{"formula": "MoAg", "sg": "P4/nmm", "xc": "LDA", "formation enthalpy [eV per atom]": 0.38}
{"formula": "ScAl2N3", "sg": "P3m1", "xc": "revTPSS", "calculated min. direct gap [eV]": 2.931}
{"formula": "Zr3V2Si3", "sg": "Cmcm", "xc": "PBE", "maximum site-projected spin moment [μ_B]": 0.000}
{"formula": "KLiTa2O6", "sg": "C2", "case": "biaxially strained by +1% in the (010) plane", "xc": "PBE0@PBE", "calculated band gap [eV]": 6.83}